DFT results

Calculations on thermal-mode ALD of NbSi₂, step 1 NbI₅, step 2 SiCl₄, step 3 H₂, on the Si-terminated NbSi₂(101̄2) growth surface (doses: 10 Pa for 2 s then 100 Pa for 10 s then 100 Pa for 10 s, with 5 s purges) with a mean-field microkinetic model on optB88-vdW//rev-vdW-DF2 (worse than guessing on published processes) (remark: this model missed its lab check; saturation is unsure, as dense layers rebuild the surface; no growth of NbSi2; that may be false, as this functional puts deposition too far uphill; not yet steady) yield a net Nb deposition per ALD cycle at 100 °C of 0.0061 atoms/nm² and a net Si deposition per ALD cycle at 100 °C of 0.00 atoms/nm².